Simulation summary

Crystal & Case & Theory & Remark & Result \\
\hline
AlOF in the amorphous phase & ligand transfer F* + B(CH3)3 → CH3* + BF(CH3)2, which hands CH3 to a top Al atom (originally bonded to 4 F and 2 O), cell area 1.39 nm² & ωB97M-V//r²SCAN+rVV10 & r2SCAN+rVV10 missed its lab check on barriers; one site of one small amorphous model; the starting site has a lower form & activation barrier (from the adsorbed state) 1.54 eV; transition-state energy (relative to the separated reactants) 1.04 eV; reverse barrier (from the adsorbed products) 0.19 eV \\
(101) face of α-cristobalite SiO$_{2}$ carrying 4.9 NH$_{2}$ per nm² & etch step (*O)3Si(NH2) + HCl(g) → (*O)3SiCl + NH3(g) (HCl replacing NH2), in-plane cell area of 1.63 nm² & RPBE//r²SCAN+rVV10 & r2SCAN+rVV10 missed its lab check on barriers; a higher saddle may lie on the way; a lower path may exist; a proton is already shared or passed in the adsorbed state; the saddle covers only a later part of the step; the surface is metastable, as it has a lower form & activation barrier (from the adsorbed state) 1.32 eV \\
clean TiN(100) & reaction Ta(NMe2)5 → Ta(NMe2)4* + NMe2* (dissociative adsorption), surface supercell of 1.16 nm² & r²SCAN+rVV10 & this method missed its lab check on barriers; crowded by its periodic images; its electronic state is in doubt; the path was followed in a higher electronic state & activation barrier (from the adsorbed state) 0.38 eV; transition-state energy (relative to the separated reactants) -1.61 eV; reverse barrier 0.26 eV; overall barrier (largest rise from any state to a later one) 0.38 eV \\
β-Si$_{3}$N$_{4}$(10-10) with NH$_{2}$ and NH coverages of 4.5 and 4.5 nm⁻² & etch step (*N)2SiF2 + H2O(g) → (*N)SiF2(OH) + *NH (H2O breaking the Si-N back bond; once the site has reacted with 1 HF), in-plane cell area of 1.32 nm² & HSE06-D3(BJ)//r²SCAN+rVV10 & r2SCAN+rVV10 missed its lab check on barriers; a lower path may exist & activation barrier (from the adsorbed state) 2.06 eV; transition-state energy (relative to the separated reactants) 1.39 eV; reverse barrier 1.75 eV \\